First-principles data

NiTi3 in Imm2, Al on the Ni site, 11.1% Al-doped by DFT-r2SCAN -> N(E) within ~0.4 eV of EF 1.083 states/eV per atom
AlB2-type hafnium diboride in P6/mmm, Ir on the Hf site, 1 in every 8 substituted by DFT-HSE06 -> N(E) within ~0.4 eV of EF 0.157 states/eV per atom
Ta2W4Mo in R-3m by DFT-HSE06 -> N(E) within ~0.4 eV of EF 0.325 states/eV per atom
CaSc2Se4Y in P2/m, neutral Y self-interstitial, calculated in a cell of 32 atoms by MS1 -> N(E) within ~0.4 eV of EF 0.499 states/eV per atom
HfNi4P2 in P42/mnm, neutral P vacancy, calculated in a cell of 28 atoms by DFT-PBEsol -> N(E) within ~0.4 eV of EF 0.711 states/eV per atom
Sb3Sc4Te in Cmmm, Hf on the Sc site (next to 5 Sb and 1 Te), 1 in every 16 substituted by r2SCAN+SOC -> N(E) within ~0.4 eV of EF 0.385 states/eV per atom
MoIr3 in P63/mmc by DFT-r2SCAN -> N(E) within ~0.4 eV of EF 0.605 states/eV per atom
ordered Sr0.5Ca0.5IrIn4 in Pmm2 by DFT-r2SCAN -> N(E) within ~0.4 eV of EF 0.266 states/eV per atom, mixing enthalpy with respect to Pmma SrIrIn4 and Pmma CaIrIn4 1.709 meV atom⁻¹
Ta2Si in I4/mcm, Ir substituting for Si, 1 in 8 by optB88-vdW -> N(E) within ~0.4 eV of EF 0.604 states/eV per atom
Mo2Re2S5Te3 in Pm, neutral Te vacancy (site 1 of 3), 48-atom cell by DFT-HSE06 (remark: doubtful: the cells may differ in a second way, such as a distortion that only some of them made, so their differences needn't come from the stated change) -> N(E) within ~0.4 eV of EF 0.201 states/eV per atom
AsB2Ir5Mg2 in P4/mbm, Ga on the B site, 1 in every 12 substituted by DFT-r2SCAN -> N(E) within ~0.4 eV of EF 0.281 states/eV per atom
Bi2TiZr6 in P31m, neutral Zr antisite on the Bi site, calculated in a cell of 27 atoms by N12-SX (remark: doubtful: the average over energy may be far from the value at the Fermi level itself, and can even change the other way) -> N(E) within ~0.4 eV of EF 0.568 states/eV per atom
Co4Pt5Ni in P4/mmm, Mn substituting for Co (site 2 of 2), 12.5% Mn by SOGGA11 -> N(E) within ~0.4 eV of EF 1.321 states/eV per atom, spin polarization near the Fermi level -41.52 %, net spin magnetic moment per cell 21.17 μ_B, maximum spin magnetic moment on a single atom 3.400 μ_B
Mg3CuZn2CdSi2 in Amm2 by DFT-PBEsol -> N(E) within ~0.4 eV of EF 0.317 states/eV per atom
Hf4Ti2CN5 in P3m1, neutral Hf vacancy (site 4 of 4), 48-atom cell by DFT (LDA) -> N(E) within ~0.4 eV of EF 0.299 states/eV per atom
Hf2Ir2La in I4/mmm, neutral Hf antisite on the La site, calculated in a cell of 25 atoms by r2SCAN+SOC -> N(E) within ~0.4 eV of EF 0.766 states/eV per atom
CaAuAl in P4/nmm, Sn substituting for Al, 1 in 8 by r2SCAN+SOC -> N(E) within ~0.4 eV of EF 0.415 states/eV per atom
Al12W in Im-3, Sn on the Al site, 1 in every 24 substituted by HSEsol+SOC -> N(E) within ~0.4 eV of EF 0.249 states/eV per atom
Pd2Si2Zr in I4/mmm by MS-B86bl -> N(E) within ~0.4 eV of EF 0.489 states/eV per atom
Se2SnTe4W2, isolated sheet by DFT-r2SCAN (remark: doubtful) -> N(E) within ~0.4 eV of EF 0.359 states/eV per atom
Ag3F8V in C222, neutral F self-interstitial, calculated in a cell of 36 atoms by DFT-HSE06 -> N(E) within ~0.4 eV of EF 0.218 states/eV per atom
In8IrLa2 in P4/mmm, neutral In antisite on the La site, calculated in a cell of 33 atoms by SOGGA -> N(E) within ~0.4 eV of EF 0.439 states/eV per atom
Ag4As3Ba2Bi in P-4m2 by BEEF-vdW (remark: doubtful) -> N(E) within ~0.4 eV of EF 0.291 states/eV per atom
WMoGeSi3 in Cmcm, Ga substituting for Ge, 25% Ga by OFR2 -> N(E) within ~0.4 eV of EF 0.216 states/eV per atom
Pt2S5TaTe in Cm by DFT-PBEsol -> N(E) within ~0.4 eV of EF 0.289 states/eV per atom
Ag2Cu7 in P-31m by DFT-PBEsol -> N(E) within ~0.4 eV of EF 0.297 states/eV per atom
Al4Cu2NiRu in Amm2, neutral Ni antisite on the Ru site, calculated in a cell of 32 atoms by DFT-HSE06 -> N(E) within ~0.4 eV of EF 0.252 states/eV per atom
AgBr2Cu2I2 in Cmm2 by DFT-r2SCAN -> N(E) within ~0.4 eV of EF 0.816 states/eV per atom
AlAu5Mn in P4/mmm, neutral Au antisite on the Mn site, calculated in a cell of 28 atoms by rMS-RPBEl -> N(E) within ~0.4 eV of EF 0.312 states/eV per atom, spin polarization near the Fermi level -2.60 %, net spin magnetic moment per cell 4.648 μ_B, maximum spin magnetic moment on a single atom 4.314 μ_B
BaCoGa2 in P21/m by DFT-HSE06 -> N(E) within ~0.4 eV of EF 0.539 states/eV per atom
MgPt3 in I4/mmm, neutral Pt antisite on the Mg site, calculated in a cell of 32 atoms by DFT-r2SCAN -> N(E) within ~0.4 eV of EF 0.744 states/eV per atom
Ag2Al9Ca3 in C2/m by DFT (LDA) -> N(E) within ~0.4 eV of EF 0.276 states/eV per atom